First-principles data

Calculations on the gas-phase reaction P(OEt)3 + NH3 → P(NH2)(OEt)2 + EtOH with r²SCAN-D4//PBE0-D3(BJ) (remark: not checked against measurements; the barrier from the reactants' complex may be much higher) yield a one-step activation enthalpy at 298 K relative to the separated reactants of 193.7 kJ mol⁻¹.
Calculations on the gas-phase reaction WO2(OtBu)2 → WO2(OH)(OtBu) + Me2C=CH2 with r²SCAN-D4//ωB97M-V (remark: not checked against measurements) yield an enthalpy of activation at 298 K (one step) of 159.5 kJ mol⁻¹.
With PW6B95-D3(BJ)//ωB97X-D3(BJ), we obtain for the gas-phase ligand exchange Ti(N(CH3)2)4 + Al(CH3)3 → Ti(N(CH3)2)3(CH3) + Al(N(CH3)2)(CH3)2 (remark: not checked against measurements; the saddle lies below the separated products) an enthalpy barrier at 298 K with respect to the free reactants on the singlet potential energy surface of -9.5 kJ mol⁻¹.
With PBE0-D3(BJ), we obtain for the gas-phase reaction Rh(hfac)(CO)2 + H2 → RhH(CO)2 + Hhfac (hfac: hexafluoroacetylacetonato) (remark: not checked against measurements; the saddle lies below the separated products; oxidative addition wasn't searched) a one-step activation enthalpy at 298 K relative to the separated reactants of 93.8 kJ mol⁻¹ and a ΔS$_{act}$ at 298 K, 1 bar (one step, reactants at infinite separation) of -97 J/(mol K).
Calculations on the gas-phase protolysis IrCp(CO)2 + CH3OH → Ir(CH3O)(CO)2 + CpH with ωB97M-V//ωB97X-D3(BJ) (remark: this method missed its lab check on activation energies; the saddle lies below the separated products) yield an enthalpy barrier at 298 K with respect to the free reactants on the singlet potential energy surface of 99.3 kJ mol⁻¹.
Calculations on the gas-phase reaction BBr3 + HF → BFBr2 + HBr with ωB97M(2)//PBE0-D3(BJ) (remark: not checked against measurements; the barrier from the reactants' complex may be much higher) yield a one-step activation enthalpy at 298 K relative to the separated reactants of 59.8 kJ mol⁻¹.
Calculations on the gas-phase reaction Co(iPr-amd)2 → Co(iPr-amd)(CH3) + CH3CH(CH3)NC(CH3)NCHCH3 (iPr-amd: N,N'-diisopropylacetamidinate) with RPBE//PBE0-D3(BJ) (remark: the same calculation in ωB97M-V missed its lab check on main-group barriers) yield an activation enthalpy at 298 K (one step) of 214.3 kJ mol⁻¹.
Calculations on the gas-phase reaction GeI4 + HF → GeFI3 + HI with PBE0-D3(BJ) (remark: not checked against measurements; the barrier from the reactants' complex may be much higher) yield a one-step activation enthalpy at 298 K relative to the separated reactants of 118.9 kJ mol⁻¹ and a ΔS$_{act}$ at 298 K, 1 bar (one step, reactants at infinite separation) of -127 J/(mol K).
With PW6B95-D3(BJ)//ωB97X-D3(BJ), we obtain for the gas-phase ligand exchange WH2Cp2 + Al(CH3)2Cl → WHCp2Cl + AlH(CH3)2 (remark: not checked against measurements; the saddle lies below the separated products) an enthalpy barrier at 298 K with respect to the free reactants on the singlet potential energy surface of 88.6 kJ mol⁻¹.
Calculations on the gas-phase reaction Be(NEt2)2 → Be(NHEt)(NEt2) + C2H4 with PBE0-D3(BJ) (remark: not checked against measurements) yield an enthalpy of activation at 298 K (one step) of 281.5 kJ mol⁻¹ and a ΔS^‡ for one step at 298 K, 1 bar of 2 J/(mol K).
With ωB97M-V//PBE0-D3(BJ), we obtain for the gas-phase reaction Ti(OEt)4 + H2S → Ti(OEt)3(SH) + EtOH (remark: not checked against measurements; the saddle lies below the separated products; the barrier from the reactants' complex may be much higher) a one-step activation enthalpy at 298 K relative to the separated reactants of 27.1 kJ mol⁻¹, a single-step activation free energy from separated reactants at 298 K and 1 bar of 79 kJ mol⁻¹, a single-step activation free energy from separated reactants at 500 K and 1 bar of 113 kJ mol⁻¹ and a single-step activation free energy from separated reactants at 700 K and 1 bar of 147 kJ mol⁻¹.
With CCSD(T)//PBE0-D3(BJ), we obtain for the gas-phase reaction GeEt4 → GeHEt3 + C2H4 (remark: not checked against measurements) an enthalpy of activation at 298 K (one step) of 380.7 kJ mol⁻¹.
With r²SCAN-D4//ωB97X-D3(BJ), we obtain for the gas-phase silylation Ru(dmpd)2 + SiH4 → Ru(SiH3)(dmpd) + Hdmpd (Hdmpd: 2,4-dimethyl-1,3-pentadiene, dmpd: 2,4-dimethylpentadienyl) (remark: not checked against measurements; the saddle lies below the separated products; part of the path wasn't followed, so the barrier may be higher) an enthalpy barrier at 298 K with respect to the free reactants on the singlet potential energy surface of 49.5 kJ mol⁻¹.
Calculations on the gas-phase reaction Al(CH2CHCH2)(N(CH3)2)2 → AlH(CH2CHCH2)(N(CH3)2) + CH3NCH2 with PBE0-D3(BJ) (remark: the same calculation in ωB97M-V missed its lab check on main-group barriers; the saddle lies below the separated products) yield an activation enthalpy at 298 K (one step) of 162.7 kJ mol⁻¹ and an activation entropy ΔS‡ at 298 K, 1 bar, one step of -4 J/(mol K).
With PW6B95-D3(BJ)//ωB97X-D3(BJ), we obtain for the gas-phase formation of SiBr$_3$I and HBr from SiBr$_4$ and HI by protonolysis (remark: the same calculation in ωB97M-V missed its lab check on activation energies) an enthalpy barrier at 298 K with respect to the free reactants on the singlet potential energy surface of 161.5 kJ mol⁻¹.
With CCSD(T)//PBE0-D3(BJ), we obtain for the gas-phase reaction AlH2(acac) → AlH(CH3C(O)CHC(CH2)O) + H2 (acac: acetylacetonate) (remark: the same calculation in ωB97M-V missed its lab check on main-group barriers) an activation enthalpy at 298 K (one step) of 193.2 kJ mol⁻¹.
Calculations on the gas-phase reaction Mo(EtCp)2H2 + H2 → Mo(EtCp)H3 + EtCpH with r²SCAN-D4//PBE0-D3(BJ) (remark: not checked against measurements; the saddle lies below the separated products; the products need a change of spin; oxidative addition wasn't searched) yield a one-step activation enthalpy at 298 K relative to the separated reactants of 260.3 kJ mol⁻¹.
With CCSD(T)//PBE0-D3(BJ), we obtain for the gas-phase reaction SnH3(OtBu) → SnH3(OH) + Me2C=CH2 (remark: not checked against measurements) an enthalpy of activation at 298 K (one step) of 248.5 kJ mol⁻¹.
Calculations on the gas-phase oxidative addition Ru(C6H6) + NH3 → RuH(C6H6)(NH2) with PW6B95-D3(BJ)//ωB97X-D3(BJ) (ωB97X-V for some structures) (remark: the same calculation in ωB97M-V missed its lab check on activation energies) yield a Δ‡H at 298 K (triplet PES, referenced to separated reactants) of 16.1 kJ mol⁻¹.
With ωB97M(2)//PBE0-D3(BJ), we obtain for the gas-phase reaction Pb(OEt)4 → PbH(OEt)3 + MeCHO (remark: not checked against measurements) an enthalpy of activation at 298 K (one step) of 182.3 kJ mol⁻¹.
With r²SCAN-D4//PBE0-D3(BJ), we obtain for the gas-phase reaction Co(EtCp)2 + NH3 → Co(EtCp)(NH2) + EtCpH (remark: not checked against measurements; the saddle lies below the separated products; a ground state's spin is unsure; the products need a change of spin; the barrier from the reactants' complex may be much higher) a one-step activation enthalpy at 298 K relative to the separated reactants of 111.8 kJ mol⁻¹.
Calculations on the gas-phase ligand exchange Ru(C2H5)Cp(CO)2 + AlCl3 → RuCpCl(CO)2 + Al(C2H5)Cl2 with r²SCAN-D4//ωB97X-D3(BJ) (remark: not checked against measurements; the saddle lies below the separated products) yield an enthalpy barrier at 298 K with respect to the free reactants on the singlet potential energy surface of 41.1 kJ mol⁻¹.
With CCSD(T)//PBE0-D3(BJ), we obtain for the gas-phase reaction InEt2(hmds) + HF → InEtF(hmds) + C2H6 (hmds: bis(trimethylsilyl)amido) (remark: not checked against measurements; the barrier from the reactants' complex may be much higher) a one-step activation enthalpy at 298 K relative to the separated reactants of 24.2 kJ mol⁻¹.
With PBE0-D3(BJ), we obtain for the gas-phase reaction Y(iPr-fmd)3 + NH3 → Y(NH2)(iPr-fmd)2 + HiPr-fmd (iPr-fmd: N,N'-diisopropylformamidinato) (remark: not checked against measurements; the saddle lies below the separated products; the barrier from the reactants' complex may be much higher) a one-step activation enthalpy at 298 K relative to the separated reactants of -3.9 kJ mol⁻¹ and a ΔS$_{act}$ at 298 K, 1 bar (one step, reactants at infinite separation) of -148 J/(mol K).
Calculations on the gas-phase formation of W(HCOO)F$_5$ and HF from WF$_6$ and HCOOH by protonolysis with PW6B95-D3(BJ)//ωB97X-D3(BJ) (ωB97X-V for some structures) (remark: the same calculation in ωB97M-V missed its lab check on activation energies) yield an enthalpy barrier at 298 K with respect to the free reactants on the singlet potential energy surface of 55.8 kJ mol⁻¹.
Calculations on the gas-phase reaction Ga(iPr-amd) + H2O → Ga(OH) + HiPr-amd (iPr-amd: N,N'-diisopropylacetamidinato) with ωB97M(2)//PBE0-D3(BJ) (remark: not checked against measurements; the saddle lies below the separated products; the reactants first form a complex; the barrier from the reactants' complex may be much higher) yield a one-step activation enthalpy at 298 K relative to the separated reactants of -15.9 kJ mol⁻¹.
Calculations on the gas-phase reaction B(OiPr)3 → B(OH)(OiPr)2 + propene with ωB97M(2)//PBE0-D3(BJ) (remark: not checked against measurements) yield an enthalpy of activation at 298 K (one step) of 263.0 kJ mol⁻¹.
Calculations on the gas-phase reaction BH2N(CH3)2 → BN(CH3)2 + H2 with rev-vdW-DF2//PBE0-D3(BJ) (remark: the same calculation in ωB97M-V missed its lab check on main-group barriers) yield an activation enthalpy at 298 K (one step) of 354.4 kJ mol⁻¹.
With PBE0-D3(BJ)//ωB97X-D3(BJ), we obtain for the gas-phase addition MoOF4 + HCl → Mo(OH)ClF4 (remark: not checked against measurements) an enthalpy barrier at 298 K with respect to the free reactants on the singlet potential energy surface of 96.8 kJ mol⁻¹.
Calculations on the gas-phase reaction Al(NEtMe)3 + NH3 → Al(NH2)(NEtMe)2 + HNEtMe with CCSD(T)//PBE0-D3(BJ) (remark: not checked against measurements; the saddle lies below the separated products; the reactants first form a complex; the barrier from the reactants' complex may be much higher) yield a one-step activation enthalpy at 298 K relative to the separated reactants of -28.3 kJ mol⁻¹.
Calculations on the gas-phase reaction GeH3(OSiMe3) → GeH2 + SiMe3(OH) with r²SCAN-D4//PBE0-D3(BJ) (remark: not checked against measurements) yield an enthalpy of activation at 298 K (one step) of 225.9 kJ mol⁻¹.
Calculations on the gas-phase reaction cyclo[CH(SiI3)CHCHCHCH] → cyclo[C(SiI2)CHCHCHCH] + HI with r²SCAN-D4//PBE0-D3(BJ) (remark: the same calculation in ωB97M-V missed its lab check on main-group barriers; the saddle lies below the separated products) yield an activation enthalpy at 298 K (one step) of 241.1 kJ mol⁻¹.